PET-MAD-S 1.6 (machine-learned potential) run on Zr5Zn4Ga in P4/mmm finished: incompressibility = 105 GPa
EAM (force field) run on Ti2NiPtAl10 in I4/mmm (remark: doubtful: it relaxed to a cell whose proportions differ from the given one's by over 8%) finished: incompressibility = 69 GPa
PET-OMat-S (machine-learned potential) run on CoAl3 in P6_3/mmc finished: incompressibility = 124 GPa
PET-OMat-S (machine-learned potential) run on Ba4Sb3As in P1 finished: incompressibility = 27 GPa
PET-MAD-S 1.6 (machine-learned potential) run on Mg3CdZn2Te6 in Cm finished: incompressibility = 39 GPa
SevenNet-0 (machine-learned potential) run on Hf6MnZn5 in Immm finished: incompressibility = 118 GPa
PET-OMat-S (machine-learned potential) run on Al2B2P3Sb in R3m finished: incompressibility = 95 GPa
DFT (PBEsol) run on Y3Sc2 in R-3m finished: incompressibility = 45 GPa